Within r2SCAN shifted to the HSE06 gap, K3Hg(NO2)4(NO3) (Pnma, no. 62) is found to have a long-wavelength limit of the optical refractive index n_∞ of 1.68, an optical dielectric constant of 2.82, an optical constant n at 589 nm of 1.72, a zero-frequency electronic birefringence Δn(0) of 0.073, a birefringence Δn at 589 nm of 0.076 and an Abbe number (ν_d) of 23.